CdH4O2Br2 (C2/m) was studied in PBEsol, where its average of the 2 shortest interatomic distances from the Cd site equals 2.272 Å.